First-principles data

(10-10)-oriented GaN whose outermost Ga atoms each carry one NH2 and whose outermost N atoms each carry one H, N atom (in CH5GaN; bonded to 2 H and Ga; accepting 2 H bonds from N) of the adsorbed product of the step N-GaMe2* + NH3 → N-GaMe(NH2)* + CH4 (earlier: GaMe3 binds at N-H and loses Me as CH4), θ = 1.01 nm⁻² by r²SCAN on r²SCAN+rVV10 geometries (remark: the product may have lower forms) → ground-state q_Bader(N) -1.38 e, q_Bader(N) with the core hole (hole charge included) -1.27 e, increase in the adsorbate's Bader electron population with the core hole (an overestimate of the charge transfer) 0.24
clean TiN(100), surface N atom (bonded to 5 Ti, and to B of the adsorbate; 0.1 Å above the adsorbate-free surface's top heavy atom) beside intact adsorbed BMe3, θ = 0.86 nm⁻² by r²SCAN on r²SCAN+rVV10 geometries → ground-state q_Bader(N) -1.89 e, q_Bader(N) with the core hole (hole charge included) -1.55 e
vanadium disilicide in P6222, no. 180, nitrogen diffusing interstitially, highest-energy TS for 3D migration, N coordination: 3 Si + 1 V by r2SCAN → QTAIM atomic charge q(N) -2.10 e, volume of the N atom's Bader basin 10.8 Å3
silanol-terminated SiO2 (α-cristobalite, (101) face) with 4.9 single ≡Si–OH sites per nm², N atom (in a molecule with no bond to the surface; bonded to 2 H and C; accepting an H bond from O) of intact adsorbed ethylenediamine, θ = 0.61 nm⁻² by r²SCAN on r²SCAN+rVV10 geometries → ground-state q_Bader(N) -1.18 e, q_Bader(N) with the core hole (hole charge included) -1.19 e, increase in the adsorbate's Bader electron population with the core hole (an overestimate of the charge transfer) 0.11
Ag in Fm-3m, N migration by the interstitial mechanism, at the highest saddle for diffusion in three dimensions, N next to 4 Ag by r2SCAN → QTAIM atomic charge q(N) -0.91 e, volume of the N atom's Bader basin 10.8 Å3
zinc-blende ZnSe in F-43m, Al on Zn's site next to N on Se's site, charge 0, atom: N with 1 Al at 1.85 Å and 3 Zn at 2.02 Å, part of the defect by r2SCAN → N Bader charge q (ground state) -1.76 e
wurtzite aluminum nitride in P63mc, no. 186, calcium-on-aluminum substitution complexed with a nitrogen vacancy defect (Ca(Al)–Vac(N)), defect charge of 0 by r2SCAN (remark: the vacancy's electrons may be shared out unevenly) → mean Bader charge on 2 N atoms at 3.6 Å from the defect centre -2.40 e
bare Ta(110), N atom (bonded to 5 Ta of the surface) of reacted NO (split into N (on Ta) and O (on Ta)), coverage 0.81 per nm² by r²SCAN on r²SCAN+rVV10 geometries (remark: other products may be lower) → ground-state q_Bader(N) -1.69 e, q_Bader(N) with the core hole (hole charge included) -1.40 e, increase in the adsorbate's Bader electron population with the core hole (an overestimate of the charge transfer) 0.70
monoclinic HfO2 with a fluorinated (001) face carrying bridging fluorine at an areal density of 7.6 nm⁻², N atom (bonded to N, and to Hf of the surface) of intact adsorbed N2, θ = 0.95 nm⁻² by r²SCAN on r²SCAN+rVV10 geometries (remark: one of several forms of this termination; the surface is metastable, as it has a lower form) → ground-state q_Bader(N) -0.17 e
distorted form of the adsorbate-free c-TaN(100) surface, surface N atom (bonded to 5 Ta, and to Si of the adsorbate; 0.6 Å below the adsorbate-free surface's top heavy atom) beside intact adsorbed Si2H6, θ = 0.65 nm⁻² by r²SCAN on r²SCAN+rVV10 geometries (remark: the thin slab distorts; the surface is metastable, as it has a lower form; at best metastable, as a reacted form is lower) → ground-state q_Bader(N) -2.01 e, q_Bader(N) with the core hole (hole charge included) -1.61 e
amorphous Al2O3 layer between (001)-oriented TaN electrodes with an additional 4.8 oxygen atoms per square nanometre, N atom (bonded to 5 Ta at 2.07 to 2.34 Å; 2.3 Å from the defect's centre; 4.0 Å into the electrode from the electrode's other outer plane) at interstitial O (3.3 Å into the electrode from the electrode's outer plane) in a stack by r2SCAN (remark: one small model of the interface; the stack has a lower, rebuilt form; includes a wider rearrangement of the stack) → q_Bader(N) in the ground state -1.72 e
bare Cu(111) surface, N atom (bonded to 2 C and Ti, and to Cu of the surface; one of 2 alike) of intact adsorbed Ti(NMe2)4, θ = 0.67 nm⁻² by r²SCAN on r²SCAN+rVV10 geometries → ground-state q_Bader(N) -1.22 e, q_Bader(N) with the core hole (hole charge included) -1.19 e, increase in the adsorbate's Bader electron population with the core hole (an overestimate of the charge transfer) 0.54
hydroxylated wurtzite ZnO(0001) with a bridging OH density of 5.6 × 10¹⁴ cm⁻², N atom (in C3H10NOSn; bonded to 2 C and Sn, and to Zn of the surface) of the adsorbed product of the step O-SnMe(NMe2)2* + H2O → O-SnMe(NMe2)(OH)* + HNMe2 (earlier: SnMe(NMe2)3 binds at O-H and loses NMe2 as HNMe2), θ = 0.92 nm⁻² by r²SCAN on r²SCAN+rVV10 geometries (remark: the slab has an unscreened polarization field; the product may have lower forms) → ground-state q_Bader(N) -1.23 e, q_Bader(N) with the core hole (hole charge included) -1.19 e, increase in the adsorbate's Bader electron population with the core hole (an overestimate of the charge transfer) 0.30
m-phase HfO2(010) film between TiN(001) contacts with 7.5 added oxygen atoms per square nanometer, N atom (bonded to 6 Ti at 2.08 to 2.25 Å; 2.8 Å from the defect's centre; 4.4 Å into the electrode from the electrode's other outer plane) at an N vacancy (4.4 Å into the electrode from the electrode's outer plane) in a stack by r2SCAN (remark: one small model of the interface) → q_Bader(N) in the ground state -1.83 e
Mo(110)/m-HfO2(010)/Mo(110) MIM structure with 5.6 added oxygen atoms per nm², added N atom (bonded to 3 Hf at 2.03 to 2.09 Å; 4.5 Å into the monoclinic HfO2(010) from the electrode's outer plane) at N on O's site (4.5 Å into the monoclinic HfO2(010) from the electrode's outer plane) in a stack by r2SCAN (remark: one small model of the interface) → q_Bader(N) in the ground state -1.68 e, number of screening electrons drawn onto the core-hole atom in states within roughly 1 eV of the Fermi energy 0.00
BN in F-43m, Mg on B's site next to S on N's site, charge 0 by r2SCAN → mean Bader charge on 3 N atoms at 2.1 Å from the defect centre -2.22 e, mean Bader charge on 3 B atoms at 2.4 Å from the defect centre 2.12 e, mean Bader charge on 2 B atoms at 2.7 Å from the defect centre 2.21 e, mean Bader charge on 2 N atoms at 2.9 Å from the defect centre -2.19 e, mean Bader charge on 3 B atoms at 3.0 Å from the defect centre 2.17 e, mean Bader charge on 3 N atoms at 3.4 Å from the defect centre -2.18 e